Calculated properties

* Zr2TiS3Se3 (No. 156): r²SCAN+rVV10 lowest Γ-point phonon frequency excluding acoustic modes (imaginary reported as negative) 22.81 cm⁻¹
* Cd3Zn4O7 (No. 160): PBEsol (remark: without LO-TO splitting) ω_max(Γ) 562 cm⁻¹
* WMn2Pt (No. 123), +1.6% uniaxial strain along [110]: LDA total magnetic moment per atom 0.37 Bohr magnetons per atom
* Hf3S3Se2Te (No. 156): r²SCAN+D3(BJ) enthalpy of formation -1.61 eV atom⁻¹
* HfZr2Co3Zn3In3 (No. 44): optB88-vdW cell volume per atom 16.3 Å³ per atom
* V2PdN (No. 166): PBEsol C13 151.5 GPa, C33 420.4 GPa, C44 80.56 GPa, Drude plasma energy ħω_p averaged over directions 5.197 eV, intraband plasma energy for polarisation parallel to the basal plane 5.729 eV, bulk resistivity × MFP, directional mean 7.158 10⁻¹⁶ Ω m²
* Al4PAs2Sb (R3m): r²SCAN density 3.580 g/cm^3, mean NN distance 2.454 angstrom, lattice parameter a 4.064 angstrom, c 39.94 angstrom, ⟨dNN⟩ (Al site, 4-fold coordination) 2.494 angstrom
* Ba2Pb3SnS6 (No. 5): PBEsol max. Γ phonon freq. (computed cell) 242.6 cm⁻¹